First-principles data

With r²SCAN with the gap of HSE06, with independent particles, we obtain for SiSe2 (I-42d) a k (film, λ = 532 nm) of 0.00 and a refractive index n of the film at 532 nm of 2.60.
With r2SCAN, we obtain for BaMgSnWO6 (R3m, No. 160) a crystallographic density D_x of 6.92 g/cc, a decomposition energy (negative if stable) of 91 meV per atom and a cohesive energy of 5.72 eV/atom.
Calculations on HfSn2S4 (Pnma, No. 62) with r²SCAN+rVV10, without spin-orbit coupling, over all directions yield a conduction-band effective mass of 0.68 mₑ.
With r2SCAN, we obtain for the (01-13) surface of Mn3Ni5Sn4 (P-3m1) (remark: perhaps lowered by a distortion) a surface energy of 1.13 J m-2.
With r2SCAN, we obtain for LiAgPbSiS4 (I-4, No. 82) (carriers: holes, per-atom: 0.1) a superconducting critical temperature T_c at a hole concentration of 0.1 per atom in r2SCAN of 0.4 K, a superconducting T_c from an anisotropic r2SCAN calculation at a hole concentration of 0.1 per atom of 0.5 K, a r2SCAN λ_ep at a hole doping of 0.1 h⁺/atom of 0.41 and an ω_log (r2SCAN, 0.1 holes/atom) of 10.1 meV.
With r²SCANh, we obtain for NaNbO2 (P63/mmc, No. 194) a ΔH_f of -2.48 eV/atom.
With MPB, on r²SCAN with the gap of HSE06, we obtain for AgHg2GaS4 (I-42m, No. 121) a smallest centre-to-centre separation of a waveguide pair at λ = 1550 nm of 1423 nm.
With HSE06, we obtain for Cs3NaPd2C4 (Cm) a computed electronic band gap of 2.22 eV.